DFT results

At the r2SCAN with spin–orbit coupling level, electrons in AgCN4H4 [P-1] shows a thermopower at 600 K for a doping level of 1e+18 cm⁻³ of -702 uV/K, a thermopower at 600 K for a doping level of 1e+19 cm⁻³ of -504 uV/K, a thermopower at 600 K for a doping level of 1e+20 cm⁻³ of -310 uV/K and a thermopower at 600 K for a doping level of 1e+21 cm⁻³ of -140 uV/K.